Simulation summary

Calculations on InAs0.625P0.375/InP on InP(110) with HSE06 + spin-orbit coupling yield an electron barrier from the first layer into the second of 0.233 eV, a hole barrier from the first layer into the second of 0.425 eV, a calculated first layer's gap of 0.726 eV and a calculated second layer's gap of 1.384 eV.

Calculations on crystalline RuTa on amorphous ZrO2 with r²SCAN (remark: a learned potential made the glass) yield a work function of the parted electrode of 4.261 eV and a unrelaxed work of separation of 3.716 J/m².

Calculations on PtO$_2$ (010) on Sr$_3$V$_2$O$_8$ (01$\bar{1}$2) with r2SCAN+rVV10 yield a work of separation of 1.59 J/m², a shortest distance across of 1.99 Å and an interface dipole of 2.41 eV.

Calculations on Ir (111) on Zr (0001) with r2SCAN+rVV10 yield a work of separation of 5.99 J/m², a shortest distance across of 2.52 Å and a contact potential of 1.17 eV.

Calculations on 4H-SiC with an amorphous Ta$_{0.7}$Lu$_{0.3}$O$_{2.2}$ overlayer with dielectric-dependent PBE0 (remark: a learned potential made the glass) yield a calculated insulator gap of 5.658 eV.

Calculations on a HfSn/GaAs (001) stack with r2SCAN with HSE06 band edges (remark: this method failed its lab check) yield an electron barrier of 0.45 eV and a hole barrier of 0.78 eV.

With r2SCAN with HSE06 band edges, we obtain for a NiAl/InAs (001) stack (remark: this method failed a lab check: a barrier's change between two contacts on one III–V crystal; this method failed a lab check: a barrier's change between two nitrides or other such compounds on Si or Ge) an electron barrier of -0.35 eV and a hole barrier of 0.60 eV.

With r2SCAN+rVV10, we obtain for NdCd (110) on KAs (001) (remark: this method failed a lab check: work of separation) a work of separation of 0.85 J/m².

Calculations on Si$_2$N$_2$O (110) with a FePt (101) overlayer with r2SCAN+rVV10 with HSE06 band edges (remark: this method failed a lab check: a barrier's change between two metals on one substrate) yield an electron barrier of 4.06 eV and a hole barrier of 2.59 eV.

Calculations on ZnGa$_2$O$_4$ (110) covered by InAs (110) with r2SCAN+rVV10 with HSE06 band edges yield a valence offset (film less substrate) of 2.95 eV and a conduction offset (film less substrate) of -1.18 eV.

With a dielectric-dependent hybrid + spin-orbit coupling, we obtain for the KTaO$_3$–LaAl$_x$Y$_{1-x}$O$_3$ (x = 0.25) heterointerface, pseudomorphic on PrScO$_3$(001) (remark: this method failed a lab check: barrier for electrons) an electron barrier from the first layer into the second of 2.867 eV.

With r2SCAN+rVV10 with HSE06 band edges, we obtain for ferroelectric orthorhombic HfO$_2$ (110) covered by La$_2$SiO$_5$ (10$\bar{1}$) a valence offset (film less substrate) of 0.26 eV and a conduction offset (film less substrate) of 0.46 eV.